Relaxed structures from a DFT study of interstitial H at the In core of the perfect 60° dislocation in InP (F-43m)

They can include metastable forms and reference structures, such as a clean host or a free molecule. Learned potentials proposed many of the starting structures, and made any amorphous part.

The defect in the dipole's cell (HIn288P288, charge +1), relaxed in r2SCAN:
577
Lattice="19.6787 -20.5315 -0.9592 23.5939 20.5315 0.4259 0 0 16.707" pbc="T T T"
P 23.914 -3.852 -0.072
In 19.04 -2.976 -0.072
P 16.704 -3.885 0.038
In 26.302 -2.958 -0.046
P 21.71 -7.258 0.123
P 29.103 -7.195 0.138
In 24.113 -6.414 0.092
P 21.52 -17.532 0.218
In 23.978 -16.659 0.209
P 24.139 -14.091 0.227
In 26.585 -13.265 0.231
P 26.644 -10.674 0.193
In 21.777 -9.82 0.203
In 29.079 -9.821 0.218
In 16.906 -6.421 0.209
P 11.418 -0.63 0.236
In 16.817 -16.675 0.28
P 16.952 -14.124 0.345
In 19.348 -13.241 0.269
P 19.379 -10.685 0.265
In 31.574 -6.368 0.251
In 14.625 -9.846 0.404
P 14.551 -7.319 0.414
P 12.246 -10.71 0.542
P 31.868 -3.729 0.46
In 12.06 -3.083 0.457
In 34.42 -2.895 0.523
In 9.827 -6.613 0.648
P 42.149 -0.464 0.597
In 37.499 0.449 0.637
P 35.021 -0.386 0.721
P 7.412 -7.328 0.774
P 9.801 -4.126 0.806
P 38.008 2.966 0.782
In 5.358 -2.932 0.938
In 35.862 7.308 0.898
In 33.453 4.075 0.953
P 33.444 6.577 1.009
P 6.037 -0.447 1.148
In 1.327 0.467 1.115
P 31.096 3.189 1.075
In 31.018 10.689 1.114
In 8.568 0.384 1.167
P 9.212 2.897 1.195
In 28.662 7.358 1.179
P 28.621 9.879 1.213
In 11.793 3.598 1.274
P 11.774 6.248 1.254
P 26.312 6.43 1.303
In 14.189 7.196 1.318
P 14.213 9.815 1.262
P 21.488 9.812 1.347
In 16.649 10.66 1.331
In 23.885 10.695 1.313
P 16.738 13.248 1.34
In 26.348 14.152 1.306
P 16.853 2.952 1.435
In 26.442 3.889 1.353
P 19.114 6.388 1.38
In 21.516 7.251 1.368
P 23.953 13.25 1.355
In 19.187 14.09 1.379
P 26.547 16.7 1.403
In 21.881 17.548 1.45
P 14.917 -0.56 1.457
P 24.104 2.966 1.458
In 19.256 3.823 1.463
P 19.423 16.653 1.454
In 17.254 0.401 1.621
P 22.151 -0.464 1.705
P 29.339 -0.415 1.669
In 24.506 0.437 1.698
P 20.272 -3.853 2.035
P 27.68 -3.806 2.042
In 22.647 -2.989 1.993
In 31.435 0.87 2.024
In 15.495 -3.007 2.107
P 25.378 -7.245 2.188
In 20.484 -6.403 2.206
In 27.799 -6.391 2.207
In 30.102 -2.871 2.179
In 20.363 -16.658 2.312
In 22.943 -13.234 2.316
P 22.993 -10.667 2.292
P 30.281 -10.735 2.32
In 25.414 -9.824 2.274
P 18.109 -7.278 2.297
P 17.942 -17.567 2.359
P 20.526 -14.1 2.351
In 15.809 -13.232 2.445
In 18.19 -9.824 2.358
P 32.77 -7.222 2.366
P 15.808 -10.696 2.48
In 13.361 -6.479 2.515
In 35.239 -6.421 2.483
P 13.218 -3.959 2.523
In 11.052 -9.905 2.647
P 35.497 -3.846 2.607
In 37.989 -2.996 2.616
P 11.015 -7.4 2.718
P 38.584 -0.481 2.717
In 41.035 0.436 2.693
In 6.286 -6.439 2.881
In 8.772 -3.175 2.922
In 34.054 0.694 2.855
In 36.957 3.927 2.885
P 6.371 -3.906 3.007
P 34.561 3.173 3.02
P 37.015 6.451 2.972
In 32.262 7.381 3.114
P 2.449 -0.427 3.201
In 4.918 0.463 3.232
In 29.919 4.058 3.172
P 32.22 9.89 3.186
P 9.518 -0.733 3.286
P 5.48 2.993 3.255
In 7.989 3.792 3.28
P 8.104 6.378 3.284
P 29.87 6.562 3.254
In 10.569 7.173 3.331
In 27.447 10.728 3.315
In 13.552 0.253 3.419
P 13.134 2.836 3.384
P 27.65 3.011 3.436
P 15.451 6.363 3.424
In 25.111 7.286 3.395
P 17.864 9.805 3.426
P 25.068 9.833 3.394
In 13.02 10.693 3.357
In 20.284 10.663 3.437
P 27.482 13.264 3.381
In 15.548 3.775 3.492
In 22.887 3.845 3.534
P 22.734 6.398 3.458
In 17.872 7.228 3.46
P 20.37 13.229 3.466
In 22.786 14.115 3.452
P 23.019 16.67 3.533
In 25.44 17.591 3.504
P 20.511 2.967 3.568
In 28.075 0.499 3.728
P 18.534 -0.46 3.751
P 25.759 -0.472 3.804
In 20.902 0.425 3.758
P 23.929 -3.85 4.099
In 19.042 -2.976 4.102
In 26.335 -2.989 4.1
P 16.705 -3.884 4.213
P 21.712 -7.258 4.299
P 29.093 -7.195 4.311
In 24.115 -6.411 4.264
P 31.587 -3.578 4.286
P 21.52 -17.532 4.396
In 23.978 -16.658 4.386
P 24.139 -14.091 4.404
In 26.585 -13.262 4.407
In 19.348 -13.241 4.445
P 19.38 -10.685 4.441
P 26.644 -10.673 4.369
In 21.778 -9.819 4.378
In 29.079 -9.815 4.393
In 16.906 -6.42 4.385
In 31.52 -6.242 4.39
P 11.417 -0.63 4.411
In 16.816 -16.677 4.457
P 16.953 -14.125 4.522
In 14.625 -9.846 4.58
P 14.551 -7.318 4.59
In 12.057 -3.083 4.632
In 34.228 -2.886 4.621
P 12.246 -10.709 4.719
In 9.827 -6.614 4.824
P 42.148 -0.463 4.777
In 37.488 0.442 4.81
P 35.012 -0.411 4.89
P 7.412 -7.329 4.95
P 9.8 -4.127 4.982
P 38.008 2.961 4.958
In 5.359 -2.933 5.115
In 33.451 4.077 5.129
In 35.862 7.309 5.075
P 31.094 3.188 5.246
P 33.443 6.579 5.187
P 6.038 -0.447 5.325
In 8.567 0.383 5.345
In 1.327 0.468 5.294
In 31.018 10.689 5.29
P 9.212 2.896 5.372
P 11.773 6.246 5.432
In 28.661 7.357 5.356
P 28.621 9.878 5.39
In 11.792 3.597 5.452
In 26.444 3.882 5.517
P 26.312 6.425 5.476
In 14.191 7.186 5.504
In 21.515 7.252 5.543
P 14.221 9.799 5.457
P 21.487 9.812 5.524
In 16.655 10.653 5.517
In 23.884 10.697 5.487
P 16.746 13.237 5.537
P 23.953 13.251 5.532
In 26.348 14.153 5.483
P 14.914 -0.561 5.632
P 16.85 2.952 5.612
P 24.105 2.962 5.629
In 19.254 3.823 5.637
P 19.113 6.388 5.556
In 19.191 14.083 5.564
P 26.547 16.701 5.581
In 21.894 17.547 5.64
P 19.445 16.644 5.658
In 17.25 0.401 5.794
P 22.155 -0.464 5.876
P 29.325 -0.422 5.852
In 24.514 0.43 5.856
P 20.274 -3.853 6.208
P 27.674 -3.807 6.223
In 22.651 -2.989 6.158
In 31.426 0.857 6.178
In 15.491 -3.007 6.28
In 30.111 -2.896 6.286
In 25.411 -9.824 6.449
P 25.372 -7.247 6.364
In 20.484 -6.403 6.38
In 27.792 -6.387 6.378
P 17.939 -17.569 6.537
In 20.36 -16.659 6.489
P 20.525 -14.101 6.528
In 22.942 -13.235 6.493
P 22.991 -10.668 6.468
P 30.279 -10.729 6.495
In 18.19 -9.824 6.534
P 18.108 -7.278 6.473
P 32.737 -7.171 6.497
In 15.808 -13.233 6.62
In 35.21 -6.395 6.649
P 15.808 -10.696 6.656
In 13.361 -6.479 6.691
P 13.215 -3.96 6.698
P 35.401 -3.814 6.715
In 11.051 -9.905 6.823
In 37.924 -2.992 6.766
P 11.015 -7.4 6.894
P 38.567 -0.485 6.893
In 41.024 0.435 6.869
In 34.043 0.689 7.011
In 6.288 -6.439 7.057
In 8.774 -3.175 7.099
In 36.954 3.926 7.058
P 37.015 6.45 7.148
P 6.373 -3.906 7.184
P 34.559 3.167 7.192
In 29.917 4.053 7.345
In 32.261 7.383 7.29
P 2.451 -0.428 7.378
In 4.919 0.464 7.409
P 5.48 2.993 7.432
P 29.871 6.559 7.43
P 32.22 9.892 7.363
P 9.519 -0.732 7.464
In 7.99 3.793 7.456
P 8.105 6.38 7.459
In 10.57 7.178 7.507
In 13.007 10.731 7.516
In 27.447 10.73 7.491
In 13.553 0.252 7.598
P 13.135 2.835 7.561
P 27.643 3.02 7.61
P 15.454 6.359 7.607
P 22.733 6.398 7.631
In 17.875 7.225 7.64
In 25.108 7.291 7.563
P 17.869 9.801 7.61
P 25.068 9.836 7.567
In 20.288 10.66 7.618
P 20.373 13.224 7.65
P 27.484 13.265 7.558
In 22.789 14.111 7.633
P 20.507 2.967 7.741
In 15.55 3.772 7.673
In 22.883 3.845 7.701
P 23.026 16.665 7.72
In 25.444 17.59 7.685
P 18.528 -0.461 7.923
In 20.895 0.425 7.923
In 28.065 0.509 7.887
P 25.751 -0.467 7.977
P 23.917 -3.85 8.272
In 19.032 -2.977 8.269
In 26.32 -2.985 8.258
In 24.108 -6.412 8.436
P 16.698 -3.886 8.386
P 31.582 -3.577 8.423
P 26.642 -10.674 8.544
P 21.707 -7.26 8.475
P 29.088 -7.193 8.485
P 21.518 -17.533 8.572
In 16.813 -16.678 8.633
In 23.977 -16.659 8.562
P 24.138 -14.091 8.58
In 26.584 -13.263 8.583
In 19.347 -13.242 8.622
P 19.378 -10.686 8.618
In 21.776 -9.821 8.554
In 29.076 -9.812 8.568
In 16.905 -6.422 8.561
In 31.515 -6.239 8.553
P 11.419 -0.631 8.588
P 16.951 -14.125 8.698
In 14.624 -9.847 8.756
P 14.55 -7.319 8.766
In 12.06 -3.083 8.81
In 34.212 -2.881 8.786
P 12.245 -10.71 8.895
P 42.144 -0.467 8.949
In 9.828 -6.613 9.001
In 37.473 0.444 8.984
P 7.413 -7.328 9.127
P 34.991 -0.404 9.063
P 38.004 2.96 9.133
P 9.802 -4.126 9.159
In 5.363 -2.933 9.293
In 33.453 4.075 9.3
In 35.861 7.309 9.25
P 31.095 3.186 9.422
P 33.443 6.578 9.362
P 6.039 -0.447 9.503
In 8.568 0.385 9.522
In 1.324 0.467 9.468
P 9.213 2.898 9.549
In 28.662 7.36 9.53
In 31.019 10.69 9.467
In 11.794 3.599 9.628
P 11.775 6.249 9.607
P 26.307 6.443 9.647
P 14.211 9.822 9.619
P 28.621 9.881 9.566
In 26.427 3.907 9.676
P 19.117 6.384 9.736
In 14.188 7.201 9.675
In 21.519 7.248 9.721
P 21.491 9.808 9.703
In 16.647 10.666 9.688
In 23.888 10.691 9.667
P 23.958 13.246 9.711
P 16.728 13.254 9.7
In 19.178 14.089 9.736
In 26.351 14.151 9.66
P 14.917 -0.561 9.811
P 16.854 2.949 9.791
P 24.096 2.969 9.8
In 19.258 3.82 9.816
P 19.406 16.652 9.81
P 26.553 16.698 9.76
In 21.868 17.546 9.807
P 22.134 -0.463 10.046
P 29.309 -0.403 10.018
In 17.254 0.399 9.973
In 24.486 0.437 10.012
In 22.617 -2.989 10.313
P 20.25 -3.859 10.379
P 27.649 -3.805 10.391
In 30.085 -2.887 10.38
In 31.412 0.866 10.382
P 25.366 -7.25 10.538
In 27.781 -6.388 10.545
In 15.496 -3.008 10.46
P 22.989 -10.67 10.645
In 25.41 -9.828 10.624
In 20.481 -6.408 10.556
P 17.938 -17.569 10.712
In 20.359 -16.66 10.665
P 20.524 -14.102 10.704
In 22.941 -13.236 10.669
P 30.279 -10.73 10.668
In 18.188 -9.826 10.71
P 18.105 -7.281 10.65
P 32.727 -7.161 10.672
In 15.807 -13.234 10.797
P 15.806 -10.697 10.833
In 35.203 -6.396 10.824
In 13.362 -6.479 10.869
P 13.218 -3.96 10.877
P 35.385 -3.812 10.886
In 37.919 -2.992 10.941
In 11.053 -9.905 11
In 41.026 0.435 11.041
P 11.016 -7.399 11.072
P 38.57 -0.486 11.06
In 6.289 -6.44 11.235
In 34.044 0.696 11.191
In 36.954 3.926 11.233
In 8.776 -3.175 11.277
P 37.013 6.45 11.324
P 6.376 -3.907 11.363
P 34.557 3.172 11.369
In 29.925 4.063 11.517
In 32.263 7.384 11.466
P 32.221 9.893 11.54
P 9.52 -0.732 11.64
P 2.447 -0.428 11.553
In 4.917 0.463 11.585
P 5.48 2.993 11.608
In 7.99 3.793 11.633
P 8.105 6.38 11.636
P 29.871 6.567 11.606
P 13.136 2.837 11.738
In 10.57 7.176 11.683
In 25.112 7.285 11.748
P 25.071 9.832 11.749
In 13.005 10.737 11.69
In 27.449 10.728 11.669
P 27.485 13.263 11.736
In 13.555 0.253 11.775
P 27.628 3.073 11.772
In 15.55 3.776 11.847
P 15.453 6.364 11.777
P 22.736 6.397 11.812
In 17.874 7.229 11.814
P 17.866 9.806 11.779
In 20.286 10.662 11.791
P 20.369 13.227 11.817
In 22.786 14.111 11.805
P 20.512 2.966 11.922
In 22.887 3.844 11.883
P 23.017 16.667 11.884
In 25.438 17.59 11.856
In 27.994 0.574 11.994
P 18.532 -0.462 12.105
P 25.714 -0.457 12.137
In 20.899 0.424 12.108
P 23.852 -3.868 12.434
In 26.218 -2.983 12.375
In 19.04 -2.977 12.455
In 24.106 -6.426 12.615
P 16.703 -3.885 12.568
P 31.564 -3.57 12.579
P 21.518 -17.533 12.748
In 23.976 -16.66 12.738
P 26.639 -10.676 12.722
In 21.773 -9.825 12.732
In 29.075 -9.828 12.744
P 21.703 -7.265 12.653
P 29.08 -7.204 12.651
In 16.905 -6.422 12.739
In 31.494 -6.249 12.733
In 16.816 -16.675 12.81
P 24.137 -14.092 12.757
In 26.583 -13.266 12.76
In 19.346 -13.243 12.799
P 19.376 -10.688 12.795
P 11.42 -0.63 12.766
P 16.951 -14.124 12.875
In 14.625 -9.846 12.934
P 14.55 -7.319 12.944
In 12.061 -3.083 12.987
In 34.269 -2.852 12.981
P 12.246 -10.71 13.073
P 42.143 -0.464 13.124
In 9.828 -6.613 13.179
P 35.024 -0.388 13.233
In 37.506 0.45 13.159
P 7.413 -7.329 13.305
P 9.803 -4.126 13.337
P 38.006 2.967 13.31
In 35.862 7.309 13.428
In 5.359 -2.933 13.468
In 33.452 4.078 13.479
P 33.444 6.579 13.541
In 1.323 0.467 13.644
P 31.092 3.195 13.599
In 31.019 10.689 13.645
P 6.037 -0.447 13.678
In 8.568 0.384 13.698
P 9.213 2.897 13.725
In 28.663 7.357 13.71
P 28.622 9.879 13.745
In 11.793 3.599 13.805
P 11.774 6.249 13.784
P 26.312 6.433 13.835
In 14.189 7.198 13.849
P 14.214 9.818 13.788
In 23.886 10.693 13.843
In 26.349 14.152 13.836
In 26.437 3.893 13.882
P 19.116 6.387 13.91
In 21.518 7.25 13.898
P 21.489 9.811 13.878
In 16.65 10.665 13.861
P 23.955 13.249 13.885
P 16.734 13.252 13.869
In 19.183 14.088 13.908
P 26.547 16.7 13.933
In 29.667 -2.737 14.005
P 14.917 -0.56 13.988
P 16.854 2.952 13.966
P 24.101 2.968 13.986
In 19.257 3.822 13.993
P 19.417 16.651 13.976
In 21.876 17.548 13.978
P 29.24 -0.254 14.132
P 22.146 -0.463 14.235
In 17.255 0.401 14.152
In 24.498 0.439 14.208
P 27.495 -3.85 14.533
In 22.638 -2.986 14.522
In 31.457 0.846 14.469
P 20.266 -3.855 14.567
In 15.496 -3.007 14.638
P 25.367 -7.255 14.721
In 20.482 -6.405 14.736
In 27.797 -6.433 14.725
In 20.361 -16.66 14.842
In 22.941 -13.238 14.847
P 22.987 -10.672 14.822
P 30.28 -10.73 14.847
In 25.407 -9.833 14.804
P 18.107 -7.28 14.828
P 32.745 -7.172 14.833
P 17.94 -17.567 14.889
P 20.524 -14.102 14.881
In 18.188 -9.826 14.888
In 15.806 -13.236 14.975
P 15.806 -10.699 15.011
In 13.362 -6.479 15.046
In 35.222 -6.398 14.998
P 13.218 -3.959 15.054
P 35.427 -3.815 15.068
In 37.951 -2.99 15.112
In 11.052 -9.906 15.177
P 11.016 -7.4 15.249
P 38.577 -0.481 15.245
In 41.032 0.436 15.222
In 6.287 -6.439 15.411
In 34.064 0.676 15.364
In 36.948 3.92 15.414
P 6.373 -3.906 15.538
In 8.774 -3.175 15.453
P 34.55 3.16 15.548
P 37.012 6.445 15.502
In 32.261 7.382 15.645
P 2.448 -0.428 15.729
In 29.924 4.052 15.705
P 32.221 9.891 15.717
P 9.52 -0.732 15.816
In 4.917 0.463 15.762
P 5.48 2.993 15.785
In 7.99 3.793 15.809
P 8.105 6.38 15.813
P 29.871 6.558 15.785
In 27.447 10.729 15.845
H 31.453 -3.285 15.875
P 13.136 2.836 15.914
In 10.57 7.175 15.86
In 25.111 7.287 15.927
P 25.069 9.834 15.925
In 13.011 10.724 15.861
P 27.483 13.265 15.911
In 13.553 0.253 15.951
P 27.646 3.028 15.974
In 15.55 3.776 16.023
P 15.452 6.364 15.952
P 22.735 6.398 15.989
In 17.874 7.228 15.99
P 17.865 9.806 15.954
In 20.285 10.663 15.967
P 20.369 13.229 15.993
In 22.787 14.113 15.981
In 25.439 17.59 16.032
P 20.511 2.967 16.1
In 22.887 3.845 16.066
P 23.018 16.668 16.059
P 18.535 -0.46 16.283
P 25.736 -0.457 16.339
In 20.902 0.426 16.291
In 28.04 0.522 16.284
